Simulation summary

RhSbSe in #198 by r2SCAN+rVV10 -> cell volume per atom 20 Å^3/atom
SbTe$_{4}$Y$_{5}$ in #139 by G0W0@r2SCAN -> hot-electron lifetime at 2 eV (G0W0) 3.9 fs, G₀W₀ IMFP for 2 eV electrons 1.4 nm, G₀W₀ IMFP for 5 eV electrons 0.6 nm, inelastic lifetime τ of 2 eV holes in the G0W0 approximation 11.3 fs, hole IMFP at 2 eV (G0W0) 5.7 nm
O$_{4}$Sb$_{2}$Zn in #135 by G0W0 with spin-orbit coupling -> theoretical band-gap energy 4.3 eV
Mg$_{3}$Nb$_{2}$O$_{8}$ in #12 by r2SCAN+rVV10 -> ρ$_{calc}$ 4.04 g cm⁻³, formation energy with respect to competing phases 204 meV/atom, cohesive energy per atom 6.06 eV per atom
CdCu$_{2}$S$_{2}$Se$_{2}$Si(100) in #5 by DFT (r2SCAN) (remark: may be polar) -> specific surface energy 1.0 J/m²
Ag$_{2}$GeSe$_{4}$Sr in #23 by hybrid DFT (HSE06) -> theoretical smallest direct band-gap energy E$_{g}$,dir 0.98 eV, ρ$_{calc}$ 5.51 g cm⁻³, formation energy with respect to competing phases -7 meV/atom
O$_{6}$Rh$_{2}$Te(210) in #136 by r2SCAN+U -> specific surface energy 1.4 J/m²
Pb2HfZrO6 in R3 by DFT (r2SCAN) -> E$_{f}$ -2.8 eV per atom
hexagonal GaP by BSE on r2SCAN -> linear dichroism in P K-edge XAS 0.06 Mb, E$_{CBM}$ − E$_{peak}$ for the first P K-edge XANES peak (BSE) -1.4 eV
I$_{2}$Te$_{2}$Th in #12 by r2SCAN with independent particles and HSE06's gap -> spread of the absorption onset energy E$_{onset}$ between polarisations 0.79 eV, ε$_{∞}$ (IPA) 7.10, theoretical maximum solar cell efficiency for a film 500 nm thick 20.2 %, optical absorption coefficient α at 589 nm 14.93 per μm
L21 Au$_{2}$InY by DFT (r2SCAN) -> resistivity ρ at 300 K 21 μΩ-cm
C$_{3}$Nb$_{2}$Ti in #164 by DFT (r2SCAN) -> B$_{0}$ 295 GPa